DFT results

| crystal | case | method | remark | result |
|---|---|---|---|---|
| gaseous ZrCp(NMe2)⁻ | quartet, anion of: (cyclopentadienyl)(dimethylamido)zirconium | B2GP-PLYP-D3(BJ)//ωB97X-D3(BJ) | a ground state's spin is unsure | E_el(doublet) − E_el(quartet) 0.03 eV |
| gaseous MoF2⁺ | quartet, cation of: molybdenum difluoride | ωB97M-V//ωB97X-D3(BJ) | - | E_el(doublet) − E_el(quartet) 0.23 eV |
| gaseous TiF | name: titanium monofluoride | ωB97M-V//ωB97X-D3(BJ) | the doublet is spin-contaminated, so the true gap may differ much | E_el(doublet) − E_el(quartet) 0.35 eV |
| gaseous RhOI⁻ | quartet, anion of: iodooxorhodium | r2SCAN-D4//ωB97X-D3(BJ) | the doublet is spin-contaminated, so the true gap may differ much | E_el(doublet) − E_el(quartet) 0.17 eV |
| gaseous Cr(CO)2⁻ | quartet, anion of: dicarbonylchromium | B2GP-PLYP-D3(BJ)//ωB97X-D3(BJ) | the doublet is spin-contaminated, so the true gap may differ much; a ground state's spin is unsure | E_el(doublet) − E_el(quartet) 0.51 eV |
| gaseous Co(NH2)⁺ | quartet, cation of: amidocobalt | ωB97M-V//ωB97X-D3(BJ) | the doublet is spin-contaminated, so the true gap may differ much | E_el(doublet) − E_el(quartet) 0.56 eV |
| gaseous CoI⁺ | quartet, cation of: cobalt monoiodide | ωB97M-V//ωB97X-D3(BJ) | the doublet is spin-contaminated, so the true gap may differ much | E_el(doublet) − E_el(quartet) 0.49 eV |
| gaseous Ru(O2CH)2⁺ | quartet, cation of: bis(formato)ruthenium | PBE0-D3(BJ)//ωB97X-D3(BJ) | - | E_el(doublet) − E_el(quartet) 0.29 eV |
| gaseous Nb(NtBu)H⁻ | quartet, anion of: (tert-butylimido)hydridoniobium | r2SCAN-D4//ωB97X-D3(BJ) | the doublet is spin-contaminated, so the true gap may differ much; a ground state's spin is unsure | E_el(doublet) − E_el(quartet) 0.10 eV |
| gaseous TaBr2 | name: tantalum dibromide | r2SCAN-D4//ωB97X-D3(BJ) | the doublet is spin-contaminated, so the true gap may differ much; a ground state's spin is unsure | E_el(doublet) − E_el(quartet) 0.17 eV |
| gaseous TaH2 | name: tantalum dihydride | PBE0-D3(BJ)//ωB97X-D3(BJ) | the doublet is spin-contaminated, so the true gap may differ much; a ground state's spin is unsure | E_el(doublet) − E_el(quartet) 0.28 eV |
| gaseous ReCl4 | name: rhenium tetrachloride | B2GP-PLYP-D3(BJ)//ωB97X-D3(BJ) | - | E_el(doublet) − E_el(quartet) 0.15 eV |
| gaseous WFCl2 | name: dichlorofluorotungsten | ωB97M-V//ωB97X-D3(BJ) | the doublet is spin-contaminated, so the true gap may differ much | E_el(doublet) − E_el(quartet) 0.31 eV |
| gaseous Fe(CO)3(NH3)⁺ | quartet, cation of: amminetricarbonyliron | B2GP-PLYP-D3(BJ)//ωB97X-D3(BJ) | a ground state's spin is unsure | E_el(doublet) − E_el(quartet) -0.08 eV |
| gaseous Ti(C5Me5) | name: (pentamethylcyclopentadienyl)titanium | PBE0-D3(BJ)//ωB97X-D3(BJ) | the doublet is spin-contaminated, so the true gap may differ much; a ground state's spin is unsure | E_el(doublet) − E_el(quartet) 0.21 eV |
| gaseous IrCl(OH) | name: chloro(hydroxo)iridium | r2SCAN-D4//ωB97X-D3(BJ) | the doublet is spin-contaminated, so the true gap may differ much | E_el(doublet) − E_el(quartet) 0.21 eV |
| gaseous MoCl3(PMe3) | name: trichloro(trimethylphosphine)molybdenum | B2GP-PLYP-D3(BJ)//ωB97X-D3(BJ) | a ground state's spin is unsure | E_el(doublet) − E_el(quartet) 0.04 eV |
| gaseous TaEt⁻ | quartet, anion of: ethyltantalum | B2GP-PLYP-D3(BJ)//ωB97X-D3(BJ) | the doublet is spin-contaminated, so the true gap may differ much | E_el(doublet) − E_el(quartet) 0.41 eV |
| gaseous IrCl3(OH) | name: trichloro(hydroxo)iridium | r2SCAN-D4//ωB97X-D3(BJ) | - | E_el(doublet) − E_el(quartet) 0.42 eV |
| gaseous Ir(EtCp)⁻ | quartet, anion of: (ethylcyclopentadienyl)iridium | B2GP-PLYP-D3(BJ)//ωB97X-D3(BJ) | - | E_el(doublet) − E_el(quartet) 0.59 eV |
| gaseous W(CO)2⁺ | quartet, cation of: dicarbonyltungsten | ωB97M-V//ωB97X-D3(BJ) | the doublet is spin-contaminated, so the true gap may differ much; a ground state's spin is unsure | E_el(doublet) − E_el(quartet) 0.57 eV |
| gaseous TaHCl2⁻ | quartet, anion of: dichlorohydridotantalum | ωB97M-V//ωB97X-D3(BJ) | a ground state's spin is unsure | E_el(doublet) − E_el(quartet) 0.06 eV |
| gaseous NiFCl⁺ | quartet, cation of: chlorofluoronickel | B2GP-PLYP-D3(BJ)//ωB97X-D3(BJ) | the doublet is spin-contaminated, so the true gap may differ much; a ground state's spin is unsure | E_el(doublet) − E_el(quartet) 0.05 eV |
| gaseous WSCl | name: chlorosulfidotungsten | PBE0-D3(BJ)//ωB97X-D3(BJ) | the doublet is spin-contaminated, so the true gap may differ much | E_el(doublet) − E_el(quartet) 0.56 eV |
| gaseous Zr(MeCp)2⁻ | quartet, anion of: bis(methylcyclopentadienyl)zirconium | ωB97M-V//ωB97X-D3(BJ) | - | E_el(doublet) − E_el(quartet) 0.35 eV |
| gaseous CoO(OH)2 | name: dihydroxooxocobalt | B2GP-PLYP-D3(BJ)//ωB97X-D3(BJ) | the doublet is spin-contaminated, so the true gap may differ much | E_el(doublet) − E_el(quartet) 0.36 eV |
| gaseous Mo(OH)2⁺ | quartet, cation of: dihydroxomolybdenum | ωB97M-V//ωB97X-D3(BJ) | the doublet is spin-contaminated, so the true gap may differ much | E_el(doublet) − E_el(quartet) 0.41 eV |
| gaseous Ru(OH)4⁻ | quartet, anion of: tetrahydroxoruthenium | r2SCAN-D4//ωB97X-D3(BJ) | the doublet is spin-contaminated, so the true gap may differ much | E_el(doublet) − E_el(quartet) 0.58 eV |
| gaseous Re(OH)2 | name: dihydroxorhenium | PBE0-D3(BJ)//ωB97X-D3(BJ) | a ground state's spin is unsure | E_el(doublet) − E_el(quartet) 0.13 eV; ΔE_elec(sextet − quartet) 0.07 eV |
| gaseous Co(EtCp)⁺ | quartet, cation of: (ethylcyclopentadienyl)cobalt | ωB97M-V//ωB97X-D3(BJ) | the doublet is spin-contaminated, so the true gap may differ much | E_el(doublet) − E_el(quartet) 0.31 eV |
| gaseous NbFCl | name: chlorofluoroniobium | B2GP-PLYP-D3(BJ)//ωB97X-D3(BJ) | the doublet is spin-contaminated, so the true gap may differ much | E_el(doublet) − E_el(quartet) 0.57 eV |
| gaseous MoFCl⁺ | quartet, cation of: chlorofluoromolybdenum | ωB97M-V//ωB97X-D3(BJ) | the doublet is spin-contaminated, so the true gap may differ much | E_el(doublet) − E_el(quartet) 0.43 eV |